Simulation summary

r2SCAN predicts that a Ga atom (bonded to 4 O; 3.44 Å from the defect) at an O vacancy (charge 0; the missing O was bonded to 2 Ga and 2 Zn; nearest metals Ga at 1.4 Å, Ga at 1.6 Å, Zn at 2.1 Å, Zn at 2.6 Å and Ga at 3.4 Å) in amorphous Ga-Zn oxide (Ga:Zn = 2:1) (remark: such values missed their lab check; a learned potential made the glass; the sign means little, as η is near 1) has a quadrupole coupling C_Q of ⁷¹Ga of -8.6 MHz and a field-gradient asymmetry η of 0.91.

DD-RSH-CAM gives As_i in h-BN (space group P63/mmc) (remark: a lower state may be missing; a further charge may be stable; this method missed its lab check) a highest stable charge of 3 e and a lowest stable charge of -2 e.

DD-PBE0 gives one added water molecule (whole or as two hydroxyls) in amorphous In-Zn oxide (In:Zn = 1:5) (at a site beside a void where it rests at charge 0 as two hydroxyls, with O bonded to Zn at 2.05 Å, Zn at 2.06 Å, Zn at 2.21 Å, and O bonded to Zn at 1.95 Å, Zn at 2.01 Å, Zn at 2.05 Å) (remark: a learned potential made the glass; not checked against measurements, and a related check on crystals missed; one site in one model; includes a lasting rearrangement of the glass) an energy as two hydroxyls less that as the whole molecule of -0.75 eV.

r²SCAN+rVV10 predicts that the reaction BCl3(g) + H* → BCl2* + HCl(g) (exchange with a surface group; the two bonds swap partners) at a surface Ge atom on H-terminated Ge(110) (1.36 nm² simulation cell) has a B-Ge distance at the transition state (a bond that the reaction forms) of 2.26 Å, a Cl-H distance at the transition state (a bond that the reaction forms) of 1.56 Å, a Ge-H distance at the transition state (a bond that the reaction breaks) of 2.04 Å, a B-Cl distance at the transition state (a bond that the reaction breaks) of 2.37 Å and a lower bound on the transition state's imaginary frequency of 688 cm-1.

ωB97X-D3(BJ) predicts that gaseous LaF3⁺ (doublet, cation of: lanthanum trifluoride) has a shortest La-F distance (center to ligand) of 2.055 Å, a longest La-F distance (center to ligand) of 2.272 Å, a smallest F-La-F angle of 51 degrees and a largest F-La-F angle of 113 degrees.

HSE06 ΔSCF on r²SCAN+rVV10 geometries predicts that a C atom (in C5HF6O2; bonded to 3 F and C; C-F 1.33 to 1.35 Å, C-C 1.55 Å) of reacted hexafluoroacetylacetone (enol) (split into C5HF6O2 (on Si) and H (on O)) on dehydrated a-SiO2 surface carrying free OH groups (1.4 per nm²) alongside strained, exposed Si atoms (surface coverage 0.69 nm⁻²) (remark: not checked against measurements; one small patch, and a learned potential made the glass; the surface is metastable, as it has a lower form; other products may be lower) has a core-level C 1s binding-energy shift (relative to C bonded to 3 F and C in gaseous Hhfac, 1.34, 1.34, 1.34 and 1.52 Å from its heavy neighbours) of -1.07 eV.

DD-RSH-CAM predicts that K_Si in diamond cubic Si (space group Fd-3m) (remark: a further charge may be stable) has a lowest stable charge of -1 e.

PBEsol on HSE06 geometries gives C_i in baddeleyite-type HfO2 (charge -1, spin 1/2, about C1 symmetry, nucleus: O with 3 Hf at 2.03 to 2.15 Å, 2.65 Å from the atom with the most spin) (remark: this charge is never the stable one) an isotropic ¹⁷O hyperfine coupling a of -11.4 MHz, an axial ¹⁷O hyperfine coupling b (A∥ = a + 2b) of -6.19 MHz, a quadrupole coupling eQVzz/h of ¹⁷O of 0.76 MHz and a net spin on the atom (in its Voronoi cell) of 0.041 electrons.

r2SCAN gives Sn on Ti's site in Ti2N (space group P42/mnm) (remark: not checked against measurements) a solution energy (against bulk Sn and bulk Ti) of 4.04 eV.

TASK on r²SCAN+rVV10 geometries predicts that a shorted capacitor of wurtzite Al0.67Sc0.33N (0001) between Al(111) electrodes (8 cation planes thick, ordered alloy with zigzag chains of the rarer cation, fcc Al strained to fit the film, abrupt single-domain model, with 1 N removed and 1 O added for each outermost cation at its top interface) (remark: not checked against measurements; an electrode reconstructed; carriers spilled into the film in r2SCAN+rVV10, so barriers and fields reflect a pinned band edge, not the interface) has a difference between the polarities in the two interfaces' mean electron barrier (polarized up minus down) of -0.97 eV.

rev-vdW-DF2//r²SCAN+rVV10 gives the reaction Ga* + 3 F* + 3 Sn(acac)2(g) → Ga vacancy + Ga(acac)3(g) + 3 SnF(acac)(g) at a top Ga atom (originally bonded to 5 F) on GaF3(01-12) at its fivefold site (2.01 nm² cell) (remark: r2SCAN+rVV10 missed its lab check on which materials etch) an overall reaction energy per atom removed of 2.05 eV.

a mean-field microkinetic model on r²SCAN+rVV10//rev-vdW-DF2 (worse than guessing on published processes) predicts that thermal ALD of PtSi on Si-terminated PtSi(011) (axes b < a < c) from Pt(acac)2, then SiH4, then H2 (doses: 10 Pa for 2 s then 100 Pa for 10 s then 100 Pa for 10 s, with 5 s purges, acac: acetylacetonate) (remark: this model missed its lab check; the model has no sink for the precursor's carbon, so any that stays limits growth; saturation is unsure, as dense layers rebuild the surface; self-limited growth, with solid SiO2 favoured) has a net Pt growth per cycle (400 °C) of 0.61 atoms/nm² and a net Si growth per cycle (400 °C) of 0.61 atoms/nm².

harmonic transition-state theory on rev-vdW-DF2 gives CH3NH2(ads) → CH3NH(ads) + H(ads) on C54-TiSi2(131) (Si/Ti termination, a < b < c) (remark: this method missed its lab check on barriers) a log10 of the forward rate constant in s⁻¹ (200 °C) of 4.4, a log10 of the forward rate constant in s⁻¹ (300 °C) of 5.9, a log10 of the forward rate constant in s⁻¹ (400 °C) of 6.9, a log10 of the backward rate constant in s⁻¹ (300 °C, per site at unit coverages) of 6.4 and a log10 of the reaction probability per collision from the gas (300 °C) of 0.0.

rev-vdW-DF2 gives CF3C(O)CC(O)CF2O* dissociation to CF2C(O)CC(CF3)O* + O* at the (111) surface of copper (remark: this method missed its lab check) an activation barrier from the adsorbed reactant of 1.43 eV.

HSE06 predicts that C on As's site next to a vacancy of As in zinc-blende GaAs (space group F-43m) (in its lowest form at each charge) has a change in formation energy at a hydrostatic volume change of -1.5% (charge +2, Fermi level at the valence band top) of -42 meV, a change in formation energy at a hydrostatic volume change of +1.5% (charge +2, Fermi level at the valence band top) of 32 meV, a change in formation energy at -2% biaxial strain in the (001) plane in the most favourable orientation (charge +2, Fermi level at the valence band top) of 20 meV, a change in formation energy at +2% biaxial strain in the (001) plane in the most favourable orientation (charge +2, Fermi level at the valence band top) of 229 meV, a change in formation energy at -1% strain under uniaxial stress along [110] in the most favourable orientation (charge +2, Fermi level at the valence band top) of 88 meV and a change in formation energy at +1% strain under uniaxial stress along [110] in the most favourable orientation (charge +2, Fermi level at the valence band top) of 41 meV.

r²SCAN+rVV10 predicts that the reaction Zn(PMe3)* + PMe3(g) → Zn(PMe3)2* at a top Zn atom (originally bonded to 4 F and 1 O) on fluorinated wurtzite ZnO(10-10), with 11.9 F per nm² (1.34 nm² cell) (remark: not checked against measurements; a state may be metastable; the surface is metastable, as it has a lower form) has a reaction energy of the ligand's uptake of -1.60 eV.

r2SCAN gives copper diffusion by exchange with a vacancy in Ta2N (space group P-31m) (replacing tantalum, with a tantalum-site vacancy as its partner) (remark: this method missed its lab check) an activation energy of diffusion at a fixed vacancy concentration of 3.17 eV.

r2SCAN gives diffusion of the Al self-interstitial along the Σ7 (321)[-111] symmetric tilt grain boundary in CsCl-type NiAl (remark: not checked against measurements; a path might leave an antisite behind; may depend on the cell's width; the defect's lowest form includes an antisite, and might come apart) a migration barrier in the easiest direction minus the bulk's of 0.63 eV and a migration barrier in the easiest direction minus the bulk's, plus the segregation energy of -3.41 eV.

PBE0-D3(BJ) on r²SCAN+rVV10 geometries gives one H2 molecule in non-crystalline SiOₓ of composition x = 1.5 (Si44O66 cell) (energetically preferred site in one glass model, centered 2.98 Å from the nearest atom of the unperturbed network, closest approach H–O at 2.61 Å) (remark: not checked against measurements; the glass is a bond-switching model) a solution energy (from the free gas, negative if bound) of -0.16 eV.

PBEsol predicts that layered hexagonal (held flat) GaN with La on 16.7% of the cation sites (clamped to the wurtzite phase's (0001) plane at -3% biaxial strain, one quasi-random Ga40La8N48 cell) (remark: not checked against measurements) has an energy relative to the wurtzite film of 412.3 meV per formula unit.

rev-vdW-DF2//r²SCAN+rVV10 gives TiCl4* on rutile GeO2(110) fluorinated with 5.6 on-top and 5.6 bridging F per nm² (molecularly adsorbed at 0.93 per nm²) (remark: not checked against measurements; depends on the slab's thickness) an adsorption energy (negative if bound) of -0.30 eV.

rev-vdW-DF2 predicts that the reaction SiHN(CH3)2* → N(CH3)2* + SiH* on Ru/Si-terminated CsCl-type RuSi(110) has a N-Si distance in the transition state (breaking bond) of 3.23 Å, a magnitude of the transition state's imaginary frequency (rigid slab) of 32 cm-1, a net Bader charge on the adsorbate in the transition state of -0.27 e and a zero-point correction to the forward barrier of -0.07 eV.

r2SCAN gives polar orthorhombic (Pca21) HfO2 with Ta on 3.12% of the cation sites and N on 1.56% of the anion sites (stress-free, one quasi-random Hf31TaO63N cell, uniform polarization reversal with the polar and spacer layers swapping roles) (remark: not checked against measurements; another path to the same state is lower) a switching barrier of 61.3 meV per formula unit.

transition-state theory on rev-vdW-DF2//r²SCAN+rVV10 gives the reaction O-H* + RuO4 → O-RuO3(OH)* on amorphous Si2N2O with 1.7 NH2, 3.4 OH and 3.4 NH per nm² (1.18 nm² cell, gas at 10 Pa) (remark: this method missed its lab check on sticking probabilities; an electron probably moves on adsorption; its edge-sharing tetrahedra may be unusually reactive; one patch of a glass that a learned potential made; the product can fall back, so it assumes a further step that takes 1 s; the slab has a lower form) a log10 of the net rate per site in s⁻¹, ignoring competing reactions (150 °C) of -16.9, a log10 of the net rate per site in s⁻¹, ignoring competing reactions (250 °C) of -16.2, a log10 of the net rate per site in s⁻¹, ignoring competing reactions (350 °C) of -15.7 and a log10 of the net rate per site in s⁻¹, ignoring competing reactions (450 °C) of -15.3.